Computed values

Formula  System  Method  Remark  Result
amorphous Al2O3 with 7.2 OH per nm²  reaction O-H* + SiH4 → O-SiH3* + H2, 1.11 nm² cell, gas at 10 Pa  transition-state theory on optB88-vdW//r2SCAN+rVV10  r2SCAN+rVV10 missed its lab check on sticking probabilities; a higher saddle may lie on the way; an unconfirmed saddle; an upper limit; from a constrained structure, not a true saddle; includes a surface proton's move; one patch of a glass that a learned potential made; other bonds change too; the slab has a lower form  log10 of net reaction events per site per second at 150 °C, disregarding competing reactions -3.1; log10 of net reaction events per site per second at 250 °C, disregarding competing reactions -2.3; log10 of net reaction events per site per second at 350 °C, disregarding competing reactions -1.7; log10 of net reaction events per site per second at 450 °C, disregarding competing reactions -1.3
bare Ru(0001)  bis(diethylamino)silane adsorbed on a full inhibitor layer of butanethiol (bound by BuSH → C4H9S* + ½ H2; 5.7 per nm²), less one molecule per cell,, 1.57 nm² cell  optB88-vdW//r2SCAN+rVV10  not checked against measurements  molecular adsorption energy (negative if bound) -0.91 eV
pristine TiN(100)  reaction [C3H3N2]* + Ru(EtCp)2 → EtCp* + [C3H3N2]Ru(EtCp)* (Ru(EtCp)2 = bis(ethylcyclopentadienyl)ruthenium) at a full inhibitor layer of imidazole (bound by imidazole → C3H3N2* + ½ H2; 3.9 per nm²), less one molecule per cell,, surface cell area 1.78 nm², p = 10 Pa  transition-state theory on r2SCAN+rVV10  not checked against measurements; a lower path may exist; from a constrained structure, not a true saddle; the constraint may raise the top; with estimated vibrations  Arrhenius activation energy of the reaction from the adsorbed state at 250 °C 1.74 eV; log10(A / s⁻¹) for the reaction from the adsorbed state at 250 °C 13.1; log10 k_fwd (k_fwd in s⁻¹, adsorbed reactant) at 250 °C -3.7; log10 of the rate constant of the reverse reaction in s⁻¹ at 250 °C 8.8; log10 of the one-way (forward) rate per site in s⁻¹ at 250 °C, with no reverse reaction -3.8
pristine Cu(100)  reaction Ru(tmm)(CO)3 → Ru(tmm)(CO)2* + CO* (Ru(tmm)(CO)3 = tricarbonyl(trimethylenemethane)ruthenium) at a full inhibitor layer of butanethiol (bound by BuSH → C4H9S* + ½ H2; 5.9 per nm²), less one molecule per cell,, surface cell area 1.01 nm²  optB88-vdW//r2SCAN+rVV10  not checked against measurements; the reference layer relaxed to a lower form  saddle-point energy relative to the isolated reactants 1.18 eV; transition-state energy relative to the adsorbed state 1.72 eV; increase in TS energy caused by the inhibitor, relative to the uninhibited surface, each at its best site 1.65 eV
bare Rh(111)  reaction HfCl4 → HfCl3* + Cl* at a full inhibitor layer of butanethiol (bound by BuSH → C4H9S* + ½ H2; 7.0 per nm²), 0.99 nm² cell, gas at 10 Pa  transition-state theory on rev-vdW-DF2//r2SCAN+rVV10  not checked against measurements; a surface atom is drawn up, over an unknown barrier; from a constrained structure, not a true saddle; its electronic state is in doubt; r2SCAN+rVV10's magnetism here may be an artefact; the final products' energy is unknown; the top may be a constrained point on the way into the layer; with estimated vibrations  log10 of net reaction events per site per second at 150 °C, disregarding competing reactions -65.1; log10 of net reaction events per site per second at 250 °C, disregarding competing reactions -52.8; log10 of net reaction events per site per second at 350 °C, disregarding competing reactions -44.4
pristine W(110)  reaction HfCp2Me2 → Hf(C5H5)2Me* + Me* (HfCp2Me2 = bis(cyclopentadienyl)dimethylhafnium) at a full inhibitor layer of butanethiol (bound by BuSH → C4H9S* + ½ H2; 6.1 per nm²), surface cell area 1.48 nm²  r2SCAN+rVV10  not checked against measurements; a surface atom is drawn up, over an unknown barrier; from a constrained structure, not a true saddle  saddle-point energy relative to the isolated reactants 7.92 eV; transition-state energy relative to the adsorbed state 8.36 eV
pristine Mo(110)  triisobutylaluminium adsorbed on a full inhibitor layer of aniline (bound by aniline → C6H6N* + ½ H2; 2.6 per nm²), surface cell area 1.54 nm²  optB88-vdW//r2SCAN+rVV10  not checked against measurements  molecular adsorption energy (negative if bound) -1.32 eV
H-terminated Si0.5Ge0.5(100)-(2×1) (one H per dimer atom)  reaction Si-H* + MoO2Cl2 → Si-(MoO2Cl2·H)*, surface cell area 1.22 nm², p = 10 Pa  transition-state theory on HSE06-D3(BJ)//r2SCAN+rVV10  r2SCAN+rVV10 missed its lab check on sticking probabilities; one random arrangement of the alloy; with estimated vibrations  Arrhenius activation energy of the reaction from the adsorbed state at 250 °C 0.66 eV; log10 k_fwd (k_fwd in s⁻¹, adsorbed reactant) at 250 °C 5.8; log10 of the rate constant of the reverse reaction in s⁻¹ at 250 °C 4.6; log10 of the one-way (forward) rate per site in s⁻¹ at 250 °C, with no reverse reaction -1.2
amorphous HfO2 with 6.7 OH per nm²  reaction [C6H6N]* + Hf(OiPr)4 → OiPr* + [C6H6N]Hf(OiPr)3 (Hf(OiPr)4 = tetraisopropoxohafnium) at a full inhibitor layer of aniline (bound by aniline + OH* → C6H6N* + H2O; 4.2 per nm²), 1.19 nm² cell, gas at 10 Pa  transition-state theory on r2SCAN+rVV10  not checked against measurements; from a constrained structure, not a true saddle; one patch of a glass that a learned potential made; with estimated vibrations  log10 of the rate constant of the reverse reaction in s⁻¹ at 250 °C 3.4; log10 of the reaction probability at 250 °C -15.0
amorphous Si3N4 with surface densities of 4.3 NH2 and 4.3 NH per nm²  bis(ethylcyclopentadienyl)ruthenium adsorbed on a full inhibitor layer of pinacolborane (bound by HBpin + H* → BC6H12O2* + H2; 1.7 per nm²), less one molecule per cell,, surface cell area 1.16 nm²  r2SCAN+rVV10  one patch of a glass that a learned potential made; the slab has a lower form  shortest H–Si distance between the molecule and the surface (H in the molecule, Si in the surface) 2.90 Å; height of the precursor's Ru relative to the undisturbed layer's topmost non-H atom -0.9 Å; Q_Bader(adsorbate) -0.01 e
amorphous SiO2 surface with an OH density of 4.1 nm⁻²  reaction [C8H18O3P]* + Ru(tmm)(CO)3 → [C8H18O3P]Ru(tmm)(CO)2* + CO (Ru(tmm)(CO)3 = tricarbonyl(trimethylenemethane)ruthenium) at a full inhibitor layer of octylphosphonic acid (bound by OctPO3H2 + OH* → PC8H18O3* + H2O; 4.1 per nm²), less one molecule per cell,, surface cell area 1.45 nm², p = 10 Pa  transition-state theory on rev-vdW-DF2//r2SCAN+rVV10  not checked against measurements; an unconfirmed saddle; one patch of a glass that a learned potential made; the reference layer relaxed to a lower form; the separated products may be too high; the slab has a lower form; with estimated vibrations  log10 of net reaction events per site per second at 150 °C, disregarding competing reactions -22.9; log10 of net reaction events per site per second at 250 °C, disregarding competing reactions -18.8; log10 of net reaction events per site per second at 350 °C, disregarding competing reactions -16.1
Si(100)-(2×1), with one H on each dimer atom, carrying the product of Ru(chd)(CO)3 → Ru(chd)(CO)2* + CO  H2 adsorbed, 1.18 nm² cell  transition-state theory on rev-vdW-DF2//r2SCAN+rVV10  not checked against measurements  log10(k_des/s⁻¹) for molecular desorption at 150 °C 12.7; log10(k_des/s⁻¹) for molecular desorption at 250 °C 12.6; log10(k_des/s⁻¹) for molecular desorption at 350 °C 12.6; log10(k_des/s⁻¹) for molecular desorption at 450 °C 12.5
disordered RuO2/Ru(0001) with 3.8 OH nm⁻², a stand-in for ruthenium's native oxide  reaction C5H7O2* + H* → Hacac at a full inhibitor layer of acetylacetone (enol) (bound by Hacac + OH* → C5H7O2* + H2O; 2.5 per nm²), surface cell area 1.57 nm²  RPBE//r2SCAN+rVV10  r2SCAN+rVV10 missed its lab check on layers' densities and losses; its electronic state is in doubt; one patch of a glass that a learned potential made; other bonds change too  energy change of reaction, with the products still adsorbed 1.89 eV; ΔEr (gaseous product desorbed) 0.82 eV; byproduct desorption energy, E_des -1.08 eV
amorphous WO3 with 4.1 OH per nm² (a model of tungsten's native oxide), carrying the product of O-H* + Ru(cymene)(chd) → O-Ru(chd)(cymene·H)*  H2 adsorbed, 1.46 nm² cell  transition-state theory on HSE06-D3(BJ)//r2SCAN+rVV10  not checked against measurements; one patch of a glass that a learned potential made  log10(k_des/s⁻¹) for molecular desorption at 150 °C 12.1; log10(k_des/s⁻¹) for molecular desorption at 250 °C 12.1; log10(k_des/s⁻¹) for molecular desorption at 350 °C 12.1; log10(k_des/s⁻¹) for molecular desorption at 450 °C 12.0
amorphous MoO3 surface bearing 4.1 OH groups per square nanometer, a model of the native oxide on Mo metal  reaction [C2H5O]* + Ru(tmm)(CO)3 → [C2H5O]Ru(tmm)(CO)2* + CO (Ru(tmm)(CO)3 = tricarbonyl(trimethylenemethane)ruthenium) at a full inhibitor layer of ethanol (bound by EtOH + OH* → C2H5O* + H2O; 3.4 per nm²), surface cell area 1.46 nm²  HSE06-D3(BJ)//r2SCAN+rVV10  not checked against measurements; one patch of a glass that a learned potential made  ΔE_rxn (separated reactants → separated products) 1.33 eV